NaY<sub>2</sub>AgSe<sub>4</sub> [P2/m, monoclinic], at 1 GPa / TASK / theoretical band gap E<sub>g</sub> 2.55 eV
Pd<sub>5</sub>Ge [R32, rhombohedral] / r2SCAN meta-GGA (remark: without LO-TO splitting) / top zone-centre optical mode 221 1/cm